DFT results

Task: estimate the LDA (VWN) result for trigonal MgCd3SeTe3 [P3m1, No. 156].
Answer: hole mass (harmonic mean over directions) 0.177 m_e

Q: What does r²SCAN give for trigonal BeCd5Te6 [P3m1, No. 156] (+2.4% biaxial strain in the (11-20) plane, other dimensions held)?
A: The mean distance to the nearest neighbour is 2.778 Å, the shortest distance from Cd to its first shell of neighbours is 2.851 Å and the longest distance from Cd to its first shell of neighbours is 2.891 Å.

Task: estimate the EAM (force field) result for Pt2Co3 [P-3m1].
Answer: volume 14 Å³/atom

Task: estimate the r2SCAN+D3(BJ) result for rhombohedral In3GaSe4 [R3m, No. 160] (+1% biaxial strain in the (0001) plane).
Answer: energy relative to the unstrained cell 1.509 meV/atom and mean in-plane stress, positive in tension 0.897 GPa

Task: estimate the DFT-LDA result for monoclinic Fe5Co2 [C2/m, No. 12].
Answer: calculated band gap 0.0 eV

Q: What does SevenNet-l3i5 (machine-learned potential) give for monoclinic Gd2AgPtAl8Ge4 [C2/m, No. 12]?
A: The bulk modulus is 87 GPa.

Task: estimate the PET-MAD-S 1.6 (machine-learned potential) result for rhombohedral Pb4CdS5 [R-3m, No. 166].
Answer: elastic constant C44 32.84 GPa, Poisson's ratio (Hill average) 0.331, longitudinal speed of sound in a polycrystal 3.535 km/s, transverse speed of sound in a polycrystal 1.778 km/s and elastic Debye temperature 202.1 K

Task: estimate the WC result for trigonal Ba2CoZnO2S2 [P3m1, No. 156] (on the lattice of Sr2CoZnO2S2).
Answer: largest spin moment on one atom 2.184 μB

Q: What does SevenNet-0 (machine-learned potential) give for tetragonal Pt2Ni2AgRu3 [I4mm, No. 107]?
A: The volume is 14 Å³/atom.

Task: estimate the GGA-PBEsol result for tetragonal AgCd2InSe4 [I-42m, No. 121].
Answer: energy of formation -0.5 eV/atom

Q: What does HSE give for ScPt2Sn [Cmcm] (on the lattice of ScPt2Ge)?
A: The calculated band gap is 0.0 eV.

Q: What does optPBE-vdW give for hexagonal BaSn [P6_3/mmc, No. 194] (remark: doubtful)?
A: The density of states within about 0.2 eV of the Fermi level is 1.188 states/eV per atom and the mean Fermi velocity is 3.679 10⁵ m/s.

Task: estimate the rev-vdW-DF2 result for trigonal TiSn3S7Te [P3m1, No. 156] (-1.2% uniaxial strain along [11-20]).
Answer: volume 23 Å³/atom

Q: What does r²SCAN give for tetragonal LaSiBi2 [P4/mmm, No. 123] (on the lattice of LaGeBi2)?
A: The bulk modulus is 56 GPa.

Task: estimate the r²SCAN result for tetragonal IrCoNi2Al4 [I4mm, No. 107].
Answer: density 8.139 g/cm³, mean distance to the nearest neighbour 2.468 Å, lattice constant a 4.003 Å, lattice constant c 12.13 Å and mean distance from the Co site to its 14 nearest neighbours 2.648 Å

Task: estimate the PET-MAD-S 1.6 (machine-learned potential) result for Rb2CaCl2I2 [I4/mmm].
Answer: shear modulus (Hill average) 8.64 GPa, Young's modulus (Hill average) 21.95 GPa, elastic constant C11 42.08 GPa, elastic constant C12 9.27 GPa, elastic constant C13 4.84 GPa and elastic constant C33 26.56 GPa

Task: estimate the SG4 result for orthorhombic Cu2CdGeSe2Te2 [Fmm2, No. 42] (remark: doubtful: it includes the strain energy of another functional's geometry).
Answer: energy of formation -0.2 eV/atom

Q: What does HSEsol give for La2Ir3CuGa4 [P-4m2] (-2% biaxial strain in the (110) plane)?
A: The volume is 18 Å³/atom.

Task: estimate the r²SCAN result for orthorhombic Hg5Se3Te2 [Imm2, No. 44].
Answer: longest distance from Hg to its first shell of neighbours 2.862 Å

Q: What does GGA-PBEsol give for Ir2Co3PtAl2 [Pmmm] (-0.5% biaxial strain in the (001) plane)?
A: The volume is 13 Å³/atom.

As measured, Co (P63/mmc) has a refractive index of 5.65 (at 2200 nm).
Q: What does GGA-PBEsol give for cubic Co [Pm-3n, No. 223]?
A: The reflectance at 589 nm is 60.50 %, the refractive index at 589 nm is 3.095, the extinction coefficient at 589 nm is 3.817, the refractive index at 193 nm is 1.376 and the extinction coefficient at 193 nm is 2.410.

Task: estimate the HSE result for rhombohedral GdOH [R-3m, No. 166] (+1.5% biaxial strain in the (0001) plane).
Answer: net moment 2.3 μB/atom

Q: What does HISS give for monoclinic W2Pt4Ni3 [C2/m, No. 12] (-2.4% uniaxial strain along [100])?
A: The density of states within about 0.2 eV of the Fermi level is 0.333 states/eV per atom.

Q: What does rev-vdW-DF2 give for Sn2TiTe2Se4 [C2/m] (-3% biaxial strain in the (001) plane) (remark: doubtful: it relaxed to a cell whose proportions differ from the given one's by over 8%)?
A: The density of states within about 0.2 eV of the Fermi level is 0.617 states/eV per atom, the energy relative to the unstrained cell is 8.859 meV/atom and the mean in-plane stress, positive in tension is -1.943 GPa.